First-principles data

With ωB97X-D3(BJ), we obtain for the transition state of the gas-phase abstraction HfF4 + GeH3 → HfF3 + GeH3F (doublet path) a r(Hf–F) for the bond being broken of 2.25 Å, a Hf-F Mayer bond order (breaking bond) of 0.27, a r_Ge–F (forming bond) of 1.83 Å and a Mayer's bond order for the nascent germanium-fluorine bond of 0.65.
Calculations on the protonolysis reaction HfCl3F(g) + HF(g) → HfCl2F2(g) + HCl(g) with ωB97X-D3(BJ) yield a length of the newly formed Hf–F bond in the first product of 1.89 Å, a Mayer bond order of the new Hf-F bond in the first product of 1.03, a Hirshfeld partial charge on the Hf atom of the first product of 0.86 e, a r(H–Cl) for the bond formed in the second product of 1.28 Å and a Mayer bond order of the new H-Cl bond in the second product of 0.99.
Calculations on the transition state for the insertion reaction HfF4 + SiF2 → Hf(SiF3)F3 in the gas phase (reaction step 2 of 2 on the singlet potential energy surface) with ωB97X-D3(BJ) yield a r(Hf–F) of the scissile bond of 1.94 Å, a MBO(Hf–F) for the bond broken during the reaction of 0.83, a distance between the Hf and Si atoms that become bonded in the reaction of 3.50 Å, a Hf-Si Mayer bond order (bond formed by the reaction) of 0.10, a distance between the Si and F atoms that become bonded in the reaction of 2.51 Å and a Si-F Mayer bond order (bond formed by the reaction) of 0.10.